Computed values

transition-state theory on optB88-vdW//r2SCAN+rVV10 run on a-SiO₂ with an OH site density of 4.1 sites/nm², HfI4 adsorbed on a full inhibitor layer of (dimethylamino)trimethylsilane (bound by SiMe3(NMe2) + H* → SiC3H9* + C2H7N; 2.8 per nm²), less one molecule per cell,, 1.45 nm² cell, gas at 10 Pa (remark: not checked against measurements; one patch of a glass that a learned potential made; the slab has a lower form; with estimated vibrations) finished: log10 of the equilibrium fractional coverage by the intact molecule at 250 °C, ignoring reactions = -6.1